First-principles data

## amorphous InGaZnO_x (In/Ga/Zn molar ratio 1/1/2), In atom (bonded to 5 O at 2.07 to 2.26 Å), defect-free, quenched sample 6
r2SCAN meta-GGA results
remark: such values missed their lab check, which had only other elements; a learned potential made the glass
quadrupole coupling C_Q of ¹¹⁵In: 221 MHz
field-gradient asymmetry η: 0.31

## reaction CuO(hfac)* → Cu(hfac)* + O* on Cu(111), hfac: hexafluoroacetylacetonate
harmonic transition-state theory on rev-vdW-DF2 results
remark: this method missed its lab check on barriers
log10 of the forward rate constant in s⁻¹ (200 °C): 8.1
log10 of the forward rate constant in s⁻¹ (300 °C): 8.8
log10 of the forward rate constant in s⁻¹ (400 °C): 9.4
log10 of the backward rate constant in s⁻¹ (300 °C, per site at unit coverages): 10.2

## the gas-phase reaction TiCp2(OtBu)2 → TiCp2(OH)(OtBu) + Me2C=CH2
ωB97M-V//PBE0-D3(BJ) results
remark: not checked against measurements
activation enthalpy at 298 K (one step): 233.7 kJ/mol
Gibbs energy of activation at 298 K and 1 bar (one step): 231 kJ/mol
Gibbs energy of activation at 500 K and 1 bar (one step): 229 kJ/mol
Gibbs energy of activation at 700 K and 1 bar (one step): 227 kJ/mol

## substitutional fluorine impurity (F_O) in amorphous InGaZnO₄, at an O site originally bonded to Ga at 1.89 Å, Zn at 2.02 Å, In at 2.18 Å, Fermi level at the conduction band minimum, against ½F2 and ½O2
HSE06 (relaxed in HSE06) results
remark: a learned potential made the glass; not checked against measurements; one site in one model
formation energy (charge +1): -0.93 eV
formation energy (charge -1): 1.58 eV

## aqueous [La(HO₂)(OH)(H₂O)₆]⁺ ion, distorted capped square antiprismatic, singlet, ligand bound by 1 O and 1 OH, protonated at coordinated O; ligand, in any protonation state: peroxide
B3LYP-D4/C-PCM with no outer waters results
O-H bond length of the most positive H: 0.970 Å
zero-point energy: 441.3 kJ/mol
coordination number of La: 9

## single Cl adsorbate per surface cell on the (110) surface of CsCl-type RuSi, 96 Å² surface cell
r2SCAN + Boltzmann transport results
remark: this method missed its lab check on pure metals; a wider cell would probably scatter more
diffuseness 1 - p of electron scattering (share of drift momentum lost, 0 if specular): 0.310
added resistivity times thickness per surface of a thick film (averaged over current directions): 10.16 μΩ cm nm
added resistivity times thickness per surface of a thick film (current along [001]): 5.53 μΩ cm nm
added resistivity times thickness per surface of a thick film (current along [1-10]): 14.99 μΩ cm nm
diffuse-scattering cross-section per defect: 3.4 Å²
rise in resistivity times thickness over the clean surface's, scaled to one defect per nm²: 1.12 μΩ cm nm

## parallel bilayer of BN with its upper layer shifted 5/12 of the cell's long diagonal from Ab Ab stacking, under a vertical pressure of 0.5 GPa, sites lettered from the bottom, anions in capitals, Ab Bc is at 1/3
r2SCAN+rVV10 results
remark: not checked against measurements
energy (enthalpy) relative to Ab Bc stacking: 2.84 meV per unit cell
interlayer spacing between the facing atomic planes: 3.268 Å
electrostatic potential step (vacuum above minus below): 88.5 mV

## cubic aluminium arsenide, Si_Al defect, with the pure elements as reservoirs
HSE06 hybrid DFT results
remark: not checked against measurements
formation energy with Fermi level in mid gap: 1.30 eV
most stable charge with Fermi level in mid gap: 1 e
formation energy with Fermi level at valence band top (charge +1): 0.26 eV

## the gas-phase dissociative electron attachment e⁻ + InH2(NMe3) → InH(NMe3) + H⁻
B2GP-PLYP-D3(BJ)//ωB97X-D3(BJ) results
remark: not checked against measurements
thermochemical threshold energy at 0 K: 1.03 eV

## He–Mo pair (neutral atoms, isolated), lowest electronic state found, spin-unrestricted
scalar-relativistic Hartree-Fock results
remark: unlike r2SCAN's
net number of unpaired spins (0.45 Å apart): 4
net number of unpaired spins (0.5 Å apart): 4
net number of unpaired spins (0.6 Å apart): 4
net number of unpaired spins (0.7 Å apart): 4
net number of unpaired spins (0.8 Å apart): 4
net number of unpaired spins (1.3 Å apart): 6

## bond-breaking step that turns adsorbed CH₃CH(CH₃)CH₃ into adsorbed CH₃CH(CH₂)CH₃ plus hydrogen adatom on Al/Sc-terminated Al₃Sc(111)
optB88-vdW//rev-vdW-DF2 results
remark: the same calculation in rev-vdW-DF2 missed its lab check
activation barrier from the adsorbed reactant: 1.37 eV
energy of the transition state relative to the gas-phase reactant: 0.85 eV

## bare (0001) face of cobalt, reaction AlMe2(OiPr) → AlMe(OiPr)* + Me* (AlMe2(OiPr) = isopropoxodimethylaluminium), 0.84 nm² cell, gas at 10 Pa
transition-state theory on r2SCAN+rVV10 results
remark: this method missed its lab check on sticking probabilities; no saddle was found
log10 of the forward rate per site in s⁻¹, ignoring the reverse reaction (250 °C): 4.3